Simulation summary

crystal	space group	method	remark	result
NaKHgTe	F-43m	r²SCAN	-	directionally averaged hole effective mass (harmonic mean) 0.470 m_e
Mo2WS5Se	P3m1, no. 156	r²SCAN	-	directionally averaged hole effective mass (harmonic mean) 0.853 m_e
Sb2OSe2	Cmc2_1, no. 36	r²SCAN	-	directionally averaged hole effective mass (harmonic mean) 0.547 m_e; frequency of the highest optical mode at Γ in the computed cell 520.9 1/cm
SnBa3S4O	R3m, no. 160	r²SCAN	doubtful	directionally averaged hole effective mass (harmonic mean) 1.081 m_e
PbTiSr2O6	Fm-3m, no. 225	PBEsol	doubtful	directionally averaged hole effective mass (harmonic mean) 1.134 m_e
ordered Cd0.125Zn0.875Te	P3m1, no. 156	r²SCAN	-	directionally averaged hole effective mass (harmonic mean) 0.378 m_e
GaCd2NaSe2S2	Fmm2, no. 42	rev-vdW-DF2	-	directionally averaged hole effective mass (harmonic mean) 0.362 m_e; enthalpy of mixing ΔH_mix from the I-42m end members NaCd2GaS4 and NaCd2GaSe4 4.340 meV atom⁻¹
SnPb2STe2	P-3m1, no. 164	r²SCAN	-	directionally averaged hole effective mass (harmonic mean) 0.106 m_e
ZnLiRbO2	P3m1, no. 156	PBEsol	-	directionally averaged hole effective mass (harmonic mean) 1.330 m_e; Hill shear modulus 42.60 GPa; Young's modulus (Voigt–Reuss–Hill average) 107.1 GPa; elastic constant C11 128.7 GPa; elastic constant C12 46.26 GPa
half-Heusler RhHfAs	F-43m, no. 216	mBEEF	-	directionally averaged hole effective mass (harmonic mean) 0.247 m_e
Al4TiGeO10	Amm2	r²SCAN+D3(BJ)-ATM	-	directionally averaged hole effective mass (harmonic mean) 1.308 m_e
RuHfBr6	P-31m, no. 162	LDA	-	directionally averaged hole effective mass (harmonic mean) 5.339 m_e; frequency of the highest optical mode at Γ in the computed cell 264.1 1/cm
ZnCdMg2Te4	Amm2, no. 38	HLE16	-	directionally averaged hole effective mass (harmonic mean) 0.477 m_e
Cd3Mg2S4Te	R3m	PBEsol	-	directionally averaged hole effective mass (harmonic mean) 0.415 m_e; Hill shear modulus 16.42 GPa; Young's modulus (Voigt–Reuss–Hill average) 44.72 GPa; elastic constant C11 81.89 GPa; elastic constant C12 42.31 GPa
SnGaKS4	I-4, no. 82	r²SCAN	-	directionally averaged hole effective mass (harmonic mean) 1.250 m_e
BiTaO5	C2/c, no. 15	r²SCAN	-	directionally averaged hole effective mass (harmonic mean) 2.609 m_e
Sc2O2IBr	C2/m, no. 12	N12	doubtful	directionally averaged hole effective mass (harmonic mean) 0.814 m_e
Pb2FrF5	I4/mmm, no. 139	r²SCAN+SOC	-	directionally averaged hole effective mass (harmonic mean) 1.212 m_e
In2YRbI6	R3, no. 146	PBEsol	-	directionally averaged hole effective mass (harmonic mean) 0.659 m_e; Hill shear modulus 2.09 GPa; Young's modulus (Voigt–Reuss–Hill average) 5.91 GPa; elastic constant C11 16.11 GPa; elastic constant C12 13.88 GPa
ZrSrF6	Fm-3m, no. 225	r²SCAN	doubtful	directionally averaged hole effective mass (harmonic mean) 6.112 m_e
CuYSe2	C2/m, no. 12	r²SCAN	-	directionally averaged hole effective mass (harmonic mean) 0.479 m_e
AlAgCOCl4	P-1, no. 2	rVV10	doubtful	directionally averaged hole effective mass (harmonic mean) 3.867 m_e
LiLuSSe	R-3m, no. 166	r²SCAN+D4	-	directionally averaged hole effective mass (harmonic mean) 0.580 m_e
AlCdAsS	R3m, no. 160	r²SCAN	-	directionally averaged hole effective mass (harmonic mean) 0.291 m_e; Hill shear modulus 29.91 GPa; Young's modulus (Voigt–Reuss–Hill average) 78.29 GPa; elastic constant C11 113.2 GPa; elastic constant C12 45.27 GPa